First-principles data

Calculations on the ligand transfer O* + CF4 → O-CF3* + F*, which hands F to a top Mg atom (originally bonded to 5 O) on pristine MgO(100) surface (1.41 nm² surface cell) with RPBE//r2SCAN+rVV10 (remark: not checked against measurements) yield an activation barrier relative to the adsorbed state of 2.58 eV, an apparent activation barrier relative to the separated reactants of 2.75 eV, an E_b,rev of 2.67 eV and an overall energy barrier (largest energy rise from any state to any later state) of 2.75 eV.
Calculations on an intermediate formed when RhH2F4 undergoes gas-phase ligand exchange with AlH3 to yield RhH3F3 and AlH2F (quartet, reactive bonds: old Rh-F and new Al-F only) with ωB97X-D3(BJ) yield a Rh–Al distance for the extra bond between the two reactants of 2.86 Å, a MBO(Rh–Al) for the additional bond between reactants 1 and 2 of 0.17, a H–Al distance for the extra bond between the two reactants of 1.89 Å, a MBO(H–Al) for the additional bond between reactants 1 and 2 of 0.27, a Hirshfeld charge of the first reactant fragment of -0.19 e and an α minus β electron population on the first reactant's atoms of 1.89.
Calculations on a polar o-phase (Pca21) Hf0.5Zr0.5O2 (010) film with 6 layers of metal ions and vacuum on both sides (polar axis c, Hf and Zr in alternate planes, 2×1 cell, bare, doped with 1 Si for Hf per 53 Å² cell, dopants in the second cation layer) with r2SCAN on r2SCAN+rVV10 geometries (remark: the same calculation in r2SCAN+rVV10 missed its lab check) yield a silicon segregation energy ΔE_seg (zero at the film center, negative = more stable) of -0.913 eV per Si.
With RPBE//r2SCAN+rVV10, we obtain for the ligand transfer F* + CCl4 → Cl* + CFCl3, which hands Cl to a top Zr atom (originally bonded to 5 F and 3 O) on fluorinated monoclinic ZrO2(-111), with 18.0 F per nm² (1.33 nm² cell) (remark: not checked against measurements; other bonds change too; the product has a lower form; the starting site has a lower form; the surface is metastable, as it has a lower form) an overall reaction energy, separated reactants to separated products of 1.28 eV and an energy change on desorption of the gaseous product of -0.35 eV.
With ωB97M-V/SMD//B3LYP-D4 with no outer waters, we obtain for aqueous [Ge(C6H4O2)(H2O)] (trigonal pyramidal, singlet, ligand bound by 2 phenolic O; ligand, in any protonation state: catecholate) a Ge IAO atomic charge of 0.92 e, a q_IAO(cat) of -1.10 e, an intrinsic atomic orbital (IAO) charge of the aqua ligand of 0.18 e and a highest IAO charge on any H atom of 0.436 e.
With r2SCAN, we obtain for Mn dissolved in CMo2 [Pbcn, No. 60] (chemical potentials bounded by the elemental phases or spontaneous vacancy formation, competing compounds not considered) (remark: not checked against measurements; this route is in doubt) a Q_int (equilibrium, Mo-rich, from the most stable site) of 4.75 eV and a Q_int (equilibrium, C-rich, from the most stable site) of 5.01 eV.
Calculations on the reaction O-H* + SiH(NMe2)3 → O-SiH(NMe2)2* + HNMe2 (first ligand exchange) on hydroxylated wurtzite ZnO(0001), with 5.6 bridging OH per nm² (1.08 nm² cell) with rev-vdW-DF2//r2SCAN+rVV10 (remark: r2SCAN+rVV10 missed its lab check on barriers; a higher saddle may lie on the way; a more strongly bound state lies off this path; the path ends above the lowest product, and the step's own rise may be far lower; the polar slab has an unscreened field) yield an overall activation energy, largest rise from any state to a later one, with desorption included of 0.88 eV.
With optB88-vdW//rev-vdW-DF2, we obtain for the reaction SiF2N(CH3)2* → N(CH3)2* + SiF2* on Si/Ti-terminated Ti5Si3(0001) (remark: the same calculation in rev-vdW-DF2 missed its lab check; the program warned about an electronic state; the barrier may be too low, as DFT didn't follow the whole path) an activation barrier relative to the adsorbed reactant of 1.22 eV.
With r2SCAN+rVV10, we obtain for a 5-atom copper cluster adsorbed on θ-TaN(0001) whose next N sites are all filled by NH (putative global minimum, unreacted with the surface) (remark: this method missed its lab check; rests on an intact structure that is metastable against reacting with the surface; the program warned about an electronic state; the slab's magnetism may be an artefact; an idealized termination) a fragmentation energy into adsorbed clusters of 3 and 2 atoms of 1.07 eV.
With HSE06, we obtain for Sn on Nb's site in ferroelectric LiNbO3 [R3c] (remark: the carriers may be the host's own; a charge may not be stable; a further charge may be stable; not checked against measurements) a q_max (stable charge states) of 3 e.
Calculations on interstitial molecular N2 in amorphous indium zinc oxide (In:Zn = 1:1) with r2SCAN (remark: a learned potential made the glass; not checked against measurements; a lower hop is often missed; one hop doesn't show how mobile it is) yield a SD of the minimum one-step N2 hopping barrier across sites bordering voids (charge state 0) of 0.72 eV.
With harmonic transition-state theory on r2SCAN+rVV10//rev-vdW-DF2, we obtain for the process Al(Me-amd)(C2H5)2_ad → Al(Me-amd)(C2H5)_ad + C2H5_ad on the Al/Ru-terminated RuAl(110) slab (Me-amd: N,N'-dimethylacetamidinate) (remark: the same calculation in rev-vdW-DF2 missed its lab check on barriers; the slab's lower magnetic state isn't used) a log₁₀ of the forward rate constant k_f (s⁻¹) at 200 °C of 7.9, a log₁₀ of the forward rate constant k_f (s⁻¹) at 300 °C of 8.7, a log₁₀ of the forward rate constant k_f (s⁻¹) at 400 °C of 9.3, a log10(k_rev/s⁻¹) at 300 °C, per site at unit coverages of 3.2 and a log10 of the reaction probability per incident gas molecule at 300 °C of 0.0.
With LAK on r2SCAN geometries, we obtain for an O atom (bonded to 2 Ga and 2 Zn; 3.69 Å from the defect) at an O vacancy (charge 0; the missing O was bonded to 3 Ga; nearest metals Ga at 1.4 Å, Ga at 1.6 Å, Ga at 2.0 Å, Zn at 3.4 Å and Ga at 3.5 Å) in a-GaZnO (Ga:Zn = 2:1) (remark: such values missed their lab check; a learned potential made the glass) a ¹⁷O NMR quadrupolar coupling parameter C_Q of -3.88 MHz.
With PBE0-D3(BJ) on r2SCAN+rVV10 geometries, we obtain for one Ne atom in Ta2O5 (amorphous) (lowest-energy site in one cell, centered 2.6 Å from the nearest atom of the pristine glass, shortest contact Ne–O 2.66 Å) (remark: not checked against measurements; a learned potential made the glass) a ΔE_sol (free gas → dissolved state, negative if exothermic) of 0.02 eV.
With ωB97M-V//ωB97X-D3(BJ), we obtain for the gas-phase dissociation Ga(NH2)(NHtBu)2 → Ga(NH2)(NHtBu) + NHtBu (remark: not checked against measurements) a dissociation energy at 0 K of 3.57 eV.
With r2SCAN, we obtain for Mg-doped monoclinic Hf0.75Zr0.25O2 (P21/c) with Mg on 3.12% of cation sites and charge-compensating vacancies on 1.56% of O sites (zero pressure, one Hf23Zr8MgO63 SQS) (remark: not checked against measurements) a computed VBM–CBM gap (counting any defect levels) of 4.11 eV.
Calculations on a Zn atom (bonded to 4 O at 1.94 to 1.97 Å) in amorphous In-Ga-Zn oxide (In:Ga:Zn = 2:1:3) (defect-free, quenched sample 6) with LAK on r2SCAN geometries (remark: such values missed their lab check; a learned potential made the glass) yield a C_Q (e²qQ/h) of ⁶⁷Zn of 18.0 MHz.
Calculations on the step OH* → H* + O* on HfSi(210) (Si termination, axes b < c < a) with harmonic transition-state theory on RPBE//rev-vdW-DF2 yield a log₁₀ of the forward rate constant k_f (s⁻¹) at 200 °C of -1.2, a log₁₀ of the forward rate constant k_f (s⁻¹) at 300 °C of 1.1, a log₁₀ of the forward rate constant k_f (s⁻¹) at 400 °C of 2.7 and a log10(k_rev/s⁻¹) at 300 °C, per site at unit coverages of -1.8.
With PBEsol on HSE06 geometries, we obtain for the N(O)–N(O) complex in zircon-type HfO4Si (charge -1, spin 1/2, about C1 symmetry, nucleus: Si with 3 O at 1.62 to 1.63 Å and 1 N at 1.70 Å, 1.7 Å from the atom with the most spin) (remark: this charge is never the stable one) a net spin within the atom's Voronoi cell of 0.013 electrons.
Calculations on a freestanding 1.65-nm-diameter nanowire oriented along the [100] direction of AsNb [I41md, No. 109] (42-atom Nb21As21 repeat unit) with PBEsol on rescaled r2SCAN geometries (remark: partly reconstructed from the ideal cut; its moments gain little, and may vanish with more k-points) yield an electronic density of states at the Fermi energy, N(E_F) of 0.614 states/(eV atom).
Calculations on Cr on Al's site at the 1/2⟨110⟩ 60° dislocation in Al [Fm-3m] (Burgers vector 1/2⟨110⟩, line along ⟨110⟩, glide plane (111), one defect per 8.5 Å of line) with PBEsol (remark: the same calculation in r2SCAN missed its lab check) yield a segregation energy to the dislocation, sign chosen so that positive means attraction of 0.15 eV.
Calculations on a Ga atom (bonded to 5 O; 2.43 Å from the defect) at interstitial H (charge -1; as a hydroxyl; nearest metals Ga at 2.4 Å, Ga at 2.5 Å, Ga at 2.7 Å, Ga at 2.9 Å and Ga at 3.2 Å) in a-Ga2O3 with LAK on r2SCAN geometries (remark: such values missed their lab check; a learned potential made the glass; metals trap two of the electrons; includes a lasting rearrangement of the glass) yield a nuclear quadrupole coupling constant C_Q of ⁷¹Ga of 8.7 MHz.
Calculations on H diffusion along the Σ3 (111)[1-10] symmetric tilt grain boundary in bcc W with r2SCAN (remark: this method missed its lab check) yield a solute segregation energy from the preferred site in bulk tungsten (negative for binding) of -1.18 eV.
With binary-encounter-Bethe (BEB) theory on G0W0 levels//ωB97X-D3(BJ), we obtain for gaseous Co(C2Me2)(CO)(NO) (name: (2-butyne)(carbonyl)(nitrosyl)cobalt) (remark: not checked against measurements; spin-contaminated) a Maxwell-averaged electron ionisation rate coefficient ⟨σv⟩ at T_e = 2 eV of 6.8e-16 m³/s, a Maxwell-averaged electron ionisation rate coefficient ⟨σv⟩ at T_e = 3 eV of 4.4e-15 m³/s, a Maxwell-averaged electron ionisation rate coefficient ⟨σv⟩ at T_e = 5 eV of 2.6e-14 m³/s and a Maxwell-averaged electron ionisation rate coefficient ⟨σv⟩ at T_e = 10 eV of 1.3e-13 m³/s.
Calculations on the (211) surface of ScN [Fm-3m] (15.6 Å slab, with a stepped cut in a cell of 6.36 × 7.79 Å, for the N atom 0.03 Å below the outermost atom) with r2SCAN (remark: may depend on the slab's thickness) yield a partial charge from Bader analysis of -1.72 e and a shortest nitrogen-scandium distance of 1.988 Å.
With LC-ωPBE-D3(BJ)/SMD//B3LYP-D4, we obtain for the aqueous cleavage of the Si-O bond of Si(OH)F2-OSiH3 (a cluster model of SiO2) by HF (1 further explicit water, etchant at 1 mol/L, associative path) (remark: this method missed its lab check) an activation free energy at 25 °C (largest rise from the reactants or any earlier minimum) of 53.1 kJ/mol and a log10(k_Eyring/s⁻¹) per bond at 25 °C with 1 mol/L etchant of 3.5.
Calculations on the aqueous cleavage of the Ti-N bond of Ti(OH)3-NHTi(OH)3 (a cluster model of the oxidised surface of a nitride of Ti) by H3PO4 (3 further explicit waters, etchant at 1 mol/L, a path on which the metal first binds the new group) with r2SCAN-D4/SMD//B3LYP-D4 (remark: this method missed its lab check; includes the metal's uptake of water; the metal may hold too few waters; forms with a further bridge, which can be much lower, were left out) yield a G(reactant complex) − G(separated reactants) at 25 °C of -50.0 kJ/mol, a Gibbs energy of activation Δ‡G for TS1 measured from the isolated reactants (formation of the Ti-O bond, 25 °C) of -31.2 kJ/mol, a ΔG(INT) relative to isolated reactants (bond unbroken, new metal-bound group other than H₂O, T = 25 °C) of -82.0 kJ/mol and a free energy of the product complex with respect to the isolated reactants at 25 °C of -129.9 kJ/mol.
With HSE06 on r2SCAN geometries, we obtain for Li interstitial at the perfect screw (0°) dislocation in GaP [F-43m, No. 216] (Burgers vector 1/2⟨110⟩, line along ⟨110⟩, core structure: glide set, reconstructed with a double period, one defect per 15.4 Å of line) (remark: the same calculation in r2SCAN missed its lab check in Si) a dislocation binding energy for a Fermi level 0.4 eV above the valence band maximum, positive if attractive of 0.52 eV and a dislocation binding energy for a Fermi level 1.74 eV above the valence band maximum, positive if attractive of 1.84 eV.
With LAK on r2SCAN geometries, we obtain for an O atom (bonded to 1 In, 1 Ga and 1 Zn; 3.74 Å from the defect) at an O vacancy (charge 0; the missing O was bonded to 1 In and 2 Ga; nearest metals Ga at 1.5 Å, Ga at 1.8 Å, In at 2.9 Å, In at 2.9 Å and Zn at 3.2 Å) in amorphous oxide with a metal composition of In:Ga:Zn = 1:2:1 (remark: such values missed their lab check; a learned potential made the glass) a ¹⁷O NMR quadrupolar coupling parameter C_Q of 4.46 MHz.
Calculations on an O atom (bonded to 1 Ga and 2 Zn; 2.66 Å from the defect) at interstitial H (charge +1; as a hydroxyl; nearest metals Zn at 2.5 Å, Ga at 2.5 Å, Zn at 2.6 Å, Zn at 2.9 Å and Zn at 3.1 Å) in amorphous Ga-Zn oxide (Ga:Zn = 1:2) with r2SCAN (remark: such values missed their lab check; a learned potential made the glass) yield a ¹⁷O NMR quadrupolar coupling parameter C_Q of 5.36 MHz and a quadrupolar asymmetry of 0.42.
With PBEsol, we obtain for grain boundary diffusion of H along the Σ5 (210)[001] symmetric tilt grain boundary in fcc Au (remark: the same calculation in r2SCAN missed its lab check) an activation energy for diffusion along [001] (including any defect formation energy) of 0.15 eV, an activation energy for diffusion along [1-20] (including any defect formation energy) of 0.18 eV, an activation energy in the easiest direction minus the bulk value of 0.03 eV and a difference between grain-boundary and bulk activation energies plus segregation energy (lowest-barrier direction) of -0.35 eV.
With r2SCAN, we obtain for a Ga atom (bonded to 4 O; 3.82 Å from the defect) at interstitial H (charge -1; as a hydroxyl; nearest metals Ga at 2.3 Å, Zn at 2.6 Å, Ga at 2.6 Å, In at 2.8 Å and Zn at 2.9 Å) in amorphous oxide with a metal composition of In:Ga:Zn = 1:4:1 (remark: not checked against measurements; a learned potential made the glass; metals trap two of the electrons, and in HSE06 such forms are almost never as stable as charge +1; includes a lasting rearrangement of the glass; without the cell's charged background, about 0.2 eV higher per unit of positive charge; with the core hole its sign may differ) an initial-state Ga 1s binding energy relative to the average for gallium in the defect-free film of -0.54 eV and an initial-state Ga 1s core-level binding energy shift relative to the same atom in the defect-free structure of -0.01 eV.